{"formula": "substitutional Sn at a top-layer Si site of the Si-terminated tetragonal MoSi2(112) surface", "xc": "BEEF-vdW on rescaled rev-vdW-DF2 geometries", "remark": "the same calculation in rev-vdW-DF2 missed its lab check on pure metals", "substitution energy (Sn taken from solid α-Sn, Si returned to solid Si) [eV]": -0.48, "segregation energy (from the like site 4.4 Å deep, negative if this site is favored) [eV]": -2.47}
{"formula": "Ag substituting for one Pd atom at a depth of 3.9 Å in Pd(100)", "xc": "RPBE on rescaled rev-vdW-DF2 geometries", "remark": "the same calculation in rev-vdW-DF2 missed its lab check on pure metals", "substitution energy (Ag taken from solid Ag, Pd returned to solid Pd) [eV]": -0.02}
{"formula": "Sn substituting for one Mo atom at a depth of 4.4 Å in Mo(110)", "xc": "BEEF-vdW on rescaled rev-vdW-DF2 geometries", "remark": "the same calculation in rev-vdW-DF2 missed its lab check on pure metals", "substitution energy (Sn taken from solid α-Sn, Mo returned to solid Mo) [eV]": 0.68}
{"formula": "Ni/Si-terminated NiSi(111) with one Ni atom 0.3 Å below the surface replaced by S", "case": "axis convention b < a < c, S relaxes away from the substitutional site", "xc": "rev-vdW-DF2", "remark": "this method missed its lab check on pure metals", "substitution energy (S taken from gaseous H2S minus H2, Ni returned to ferromagnetic solid Ni) [eV]": -0.22, "segregation energy (from the like site 4.0 Å deep, negative if this site is favored) [eV]": -3.02}
{"formula": "Al-for-Ta substitution in amorphous Ta50N32O18", "case": "averaged over sites", "xc": "PBEsol on r²SCAN geometries", "remark": "not checked against measurements; a learned potential made the glass", "substitution energy (against bulk Al and bulk Ta) [eV]": 0.32}
{"formula": "Al substituting for one Ti atom at a depth of 4.5 Å in Ti(0001)", "xc": "BEEF-vdW on rescaled rev-vdW-DF2 geometries", "remark": "the same calculation in rev-vdW-DF2 missed its lab check on pure metals; magnetic, but relaxed without spin", "substitution energy (Al taken from solid Al, Ti returned to solid Ti) [eV]": -0.99}
{"formula": "germanium replacing one silicon atom in the topmost atomic plane of the cobalt/silicon-terminated (110) surface of CoSi2", "xc": "r²SCAN+rVV10 on rescaled rev-vdW-DF2 geometries", "remark": "the same calculation in rev-vdW-DF2 missed its lab check on pure metals", "substitution energy (Ge taken from solid Ge, Si returned to solid Si) [eV]": 0.12, "segregation energy (from the like site 3.8 Å deep, negative if this site is favored) [eV]": -0.60}
{"formula": "C replacing one Ni atom in the topmost atomic layer of the Ni-terminated (100) surface of δ-Ni2Si", "case": "axis convention b < a < c, C relaxes away from the substitutional site", "xc": "RPBE on rescaled rev-vdW-DF2 geometries", "remark": "the same calculation in rev-vdW-DF2 missed its lab check on pure metals; the clean slab may be magnetic", "substitution energy (C taken from gaseous CH4 minus 2 H2, Ni returned to ferromagnetic solid Ni) [eV]": 3.47}
{"formula": "Cu in place of one Ir atom in the top plane of the Ir(111) surface", "xc": "RPBE on rescaled rev-vdW-DF2 geometries", "remark": "the same calculation in rev-vdW-DF2 missed its lab check on pure metals", "substitution energy (Cu taken from solid Cu, Ir returned to solid Ir) [eV]": 0.06, "segregation energy (from the like site 4.4 Å deep, negative if this site is favored) [eV]": -0.54}
{"formula": "O_Zr defect 4.6 Å beneath the Si-terminated (021) surface of ZrSi2", "case": "axes c < a < b, O relaxes off the site", "xc": "RPBE on rescaled rev-vdW-DF2 geometries", "remark": "the same calculation in rev-vdW-DF2 missed its lab check on pure metals", "substitution energy (O taken from gaseous H2O minus H2, Zr returned to solid Zr) [eV]": 4.48}
{"formula": "Zn-doped Ru(10-10) (one substitutional Zn in the topmost layer)", "xc": "r²SCAN+rVV10 on rescaled rev-vdW-DF2 geometries", "remark": "the same calculation in rev-vdW-DF2 missed its lab check on pure metals", "substitution energy (Zn taken from solid Zn, Ru returned to solid Ru) [eV]": -1.05, "segregation energy (from the like site 4.6 Å deep, negative if this site is favored) [eV]": -1.48}
{"formula": "one Ta atom replacing one Si atom 3.1 Å under the Si-terminated (111) face of TiSi2 in the C54 structure", "case": "axis convention a < b < c", "xc": "RPBE on rescaled rev-vdW-DF2 geometries", "remark": "the same calculation in rev-vdW-DF2 missed its lab check on pure metals; the clean surface is partly reconstructed", "substitution energy (Ta taken from solid Ta, Si returned to solid Si) [eV]": 0.94, "segregation energy (from the like site 4.4 Å deep, negative if this site is favored) [eV]": -0.55}